crystal; space group; functional; remark; energy of mixing from HgZn3S2Te2 and HgMg3S2Te2 in the Cm structure [meV/atom]
Hg2Mg5ZnS4Te4; P1; TPSS; doubtful: it includes the strain energy of another functional's geometry; 15.13
HgMg2ZnS2Te2; P1; PBEsol; -; 29.79
Hg2MgZn5S4Te4; P1; HSEsol; doubtful: it includes the strain energy of another functional's geometry; -13.43